Calculated properties

| crystal | space group | functional | lowest optical phonon at the zone centre (negative if imaginary) [cm⁻¹] | mean lattice thermal conductivity at 300 K [W/(m K)] | mean lattice thermal conductivity at 300 K with a single isotope of each element [W/(m K)] |
|---|---|---|---|---|---|
| AlGa3InAs5 | Imm2 | DFT-PBEsol | 48.00 | 16.50 | 16.64 |